Computed values

Heusler Co2MnGa in Fm-3m, Zn substituting for Mn, 1 in 8 by DFT (r2SCAN) -> electronic density of states near the Fermi level (within about 0.4 eV) 0.674 states/eV per atom, spin polarisation near the Fermi level -16.89 %, total magnetic moment per cell 38.03 μB, largest local magnetic moment (spin contribution) 3.220 μB
TiIn3 in I4/mmm, neutral Ti vacancy, 36-atom cell by hybrid DFT (HSE06) -> electronic density of states near the Fermi level (within about 0.4 eV) 0.404 states/eV per atom
ScHf2B6 in P-31m, #162, Zr_Hf defect, 1 in 12 by hybrid DFT (HSE06) -> electronic density of states near the Fermi level (within about 0.4 eV) 0.139 states/eV per atom
MnFeGa12 in Amm2, #38, Zn_Ga defect (next to 1 Fe and 10 Ga), 1 in 24 by OFR2 (remark: doubtful: the cells may differ in a second way, such as a distortion that only some of them made, so their differences needn't come from the stated change) -> electronic density of states near the Fermi level (within about 0.4 eV) 0.335 states/eV per atom
W2TiMoS8 in Pmm2, #25 by r²SCAN+SOC -> electronic density of states near the Fermi level (within about 0.4 eV) 0.249 states/eV per atom
Pt7ZnSi2 in I4/mmm, #139, neutral Si_i defect, 30-atom cell by hybrid DFT (HSE06) -> electronic density of states near the Fermi level (within about 0.4 eV) 0.273 states/eV per atom
LaMnIn5 in P4/mmm, #123 by DFT (r2SCAN) -> electronic density of states near the Fermi level (within about 0.4 eV) 0.503 states/eV per atom, spin polarisation near the Fermi level -12.91 %, largest local magnetic moment (spin contribution) 3.903 μB
RuSn2 in I4/mcm, #140, Ca_Sn defect, 1 in 16 by r²SCAN-L -> electronic density of states near the Fermi level (within about 0.4 eV) 0.648 states/eV per atom
Y8SiAs4S3 in R-3m, #166, neutral V_As defect (site 1 of 2), 32-atom cell by DFT-PBEsol -> electronic density of states near the Fermi level (within about 0.4 eV) 0.298 states/eV per atom
Pd3Pt2NiGe3 in Pm, #6, Zn_Pt defect (4-fold site), 1 in 8 by DFT-PBEsol -> electronic density of states near the Fermi level (within about 0.4 eV) 0.205 states/eV per atom
Mg2In6Ga in Immm by DFT (LDA) -> electronic density of states near the Fermi level (within about 0.4 eV) 0.420 states/eV per atom
HfTi7C2N2 in Pmm2, neutral C vacancy (site 1 of 2), 36-atom cell by DFT-PBEsol -> electronic density of states near the Fermi level (within about 0.4 eV) 0.651 states/eV per atom
alpha-chromium metal, neutral O_i defect, 32-atom cell by r²SCAN-L -> electronic density of states near the Fermi level (within about 0.4 eV) 0.810 states/eV per atom
tantalum(IV) sulfide in R-3m, #166, Ru_Ta defect, 25% Ru by rVV10 -> electronic density of states near the Fermi level (within about 0.4 eV) 0.579 states/eV per atom, spin polarisation near the Fermi level -10.65 %, total magnetic moment per cell 1.696 μB, largest local magnetic moment (spin contribution) 1.145 μB
1T-palladium diselenide in P-3m1, #164 by DFT (r2SCAN) -> electronic density of states near the Fermi level (within about 0.4 eV) 0.372 states/eV per atom
Ge2Te3, sheet by BLYP -> electronic density of states near the Fermi level (within about 0.4 eV) 0.651 states/eV per atom
Mg5Rh4Ga2 in P-1, neutral Rh vacancy (11-fold site), 33-atom cell by hybrid DFT (HSE06) -> electronic density of states near the Fermi level (within about 0.4 eV) 0.231 states/eV per atom
Ca2Au3Zn4Sn in C222, #21, Ni_Au defect (8-fold site), 1 in 9 by GAM -> electronic density of states near the Fermi level (within about 0.4 eV) 0.418 states/eV per atom
Ba2ZrRuO6 in Fm-3m, #225, neutral V_O defect, 30-atom cell by DFT-PBEsol -> electronic density of states near the Fermi level (within about 0.4 eV) 0.340 states/eV per atom, spin polarisation near the Fermi level -62.97 %, total magnetic moment per cell 6 μB, largest local magnetic moment (spin contribution) 1.300 μB
NaCd4As3 in R-3m, #166, Ga_Cd defect (4-fold site), 1 in 16 by hybrid DFT (HSE06) -> electronic density of states near the Fermi level (within about 0.4 eV) 0.080 states/eV per atom
Mo4As3P in Pm, #6 by HSEsol -> electronic density of states near the Fermi level (within about 0.4 eV) 0.392 states/eV per atom, energy of mixing ΔE_mix (reference states: MoAs and MoP, both in space group Pnma) 9.454 meV per atom
Y2AuCu4Ga3 in P-4m2, neutral Ga vacancy (5-fold site), 30-atom cell by DFT (r2SCAN) -> electronic density of states near the Fermi level (within about 0.4 eV) 0.502 states/eV per atom
Mg3Sc9O2 in P-3m1, Ni substituting for Mg (site 1 of 2), 1 in 6 by BEEF-vdW -> electronic density of states near the Fermi level (within about 0.4 eV) 1.051 states/eV per atom
Cr2Co3Ni3 in Pmmm, #47, Mn_Ni defect (next to 6 Co, 4 Cr and 2 Ni), 1 in 12 by r²SCAN+rVV10 -> electronic density of states near the Fermi level (within about 0.4 eV) 1.173 states/eV per atom, spin polarisation near the Fermi level 24.60 %, total magnetic moment per cell 35.19 μB, largest local magnetic moment (spin contribution) 3.004 μB